HSEsol run on Ba16CuAl6NbSb8S40 (Cm) finished: theoretical energy gap including spin-orbit interaction = 2.33 eV, volumetric mass density = 4.21 g/cc, ΔE vs. competing phases = 12 meV atom⁻¹
r2SCANh run on Zn₈Be₂₃GeTe₃₂ (P4̄2m) finished: theoretical energy gap including spin-orbit interaction = 1.72 eV, volumetric mass density = 5.20 g/cc, ΔE vs. competing phases = 40 meV atom⁻¹
HSE06 run on ordered AgIn₀.₂Ga₄.₈Se₈ (P1) finished: theoretical energy gap including spin-orbit interaction = 1.64 eV
r2SCANh run on In12Ga11Si2P23 (P3m1) finished: theoretical energy gap including spin-orbit interaction = 0.57 eV, volumetric mass density = 4.41 g/cc, ΔE vs. competing phases = 70 meV atom⁻¹
HSE06 run on ordered NaAgGa₀.₂₅Al₁.₇₅O₄ (P1) finished: theoretical energy gap including spin-orbit interaction = 3.13 eV
r2SCANh run on Ga₇Al₇BiAs₁₃ (R3) finished: theoretical energy gap including spin-orbit interaction = 1.48 eV, volumetric mass density = 4.75 g/cc, ΔE vs. competing phases = 21 meV atom⁻¹
HSE06 run on Mg₁₁ZnSe₁₂ (P3m1) finished: theoretical energy gap including spin-orbit interaction = 2.54 eV
r2SCANh run on ordered Hf₇.₅Ti₃.₅W₀.₅Mo₀.₅O₂₄ (Cmm2) finished: theoretical energy gap including spin-orbit interaction = 1.70 eV, volumetric mass density = 7.96 g/cc, ΔE vs. competing phases = 58 meV atom⁻¹
HSE06 run on Hf29TiO32N18 (Cm) finished: theoretical energy gap including spin-orbit interaction = 1.22 eV
HSE06 run on ordered CaGa₁.₈₇₅Al₀.₁₂₅O₄ (Pm) finished: theoretical energy gap including spin-orbit interaction = 5.19 eV
r2SCANh run on In15IrSi8O40 (P2) finished: theoretical energy gap including spin-orbit interaction = 1.68 eV, volumetric mass density = 5.13 g/cc, ΔE vs. competing phases = 83 meV atom⁻¹
r2SCANh run on TlAgMg₂₄Cd₆O₃₂ (Cm) finished: theoretical energy gap including spin-orbit interaction = 1.90 eV, volumetric mass density = 4.23 g/cc, ΔE vs. competing phases = 124 meV atom⁻¹
HSE06 run on Cu₇InAl₆O₁₄ (R3̄) finished: theoretical energy gap including spin-orbit interaction = 3.20 eV
HSE06 run on Pb₂Hf₂Ge₁₁O₃₀ (P3̄1m) finished: theoretical energy gap including spin-orbit interaction = 2.70 eV
r2SCAN+U run on Mg4InV3P16O48 (P-1) finished: theoretical energy gap including spin-orbit interaction = 0.72 eV
HSE06 run on Cr₂₂VReO₇₂ (Cm) finished: theoretical energy gap including spin-orbit interaction = 1.67 eV
HSE06 run on BiHf7O16 (P1) finished: theoretical energy gap including spin-orbit interaction = 1.38 eV
HSE06 run on ordered In₀.₀₆₂₅Ga₀.₉₃₇₅As (P3m1) finished: theoretical energy gap including spin-orbit interaction = 1.09 eV
HSEsol run on NaLi₆Pb₈Cl₂₄ (P1̄) finished: theoretical energy gap including spin-orbit interaction = 1.92 eV, volumetric mass density = 4.23 g/cc, ΔE vs. competing phases = 42 meV atom⁻¹
HSE06 run on Cu₄ScIn₃Si₄S₁₆ (P4̄) finished: theoretical energy gap including spin-orbit interaction = 2.80 eV
HSE06 run on Zn₂NiRe₂TeO₁₄ (P3̄1c) finished: theoretical energy gap including spin-orbit interaction = 2.86 eV
HSE06 run on Dy₇InI₈Cl₁₆ (P2) (remark: 4f levels left out) finished: theoretical energy gap including spin-orbit interaction = 3.37 eV
HSE06 run on NaTl4In5Se10 (I4/m) finished: theoretical energy gap including spin-orbit interaction = 1.29 eV
HSE06 run on Mg₁₇OsS₁₈ (P4/mmm) finished: theoretical energy gap including spin-orbit interaction = 0.99 eV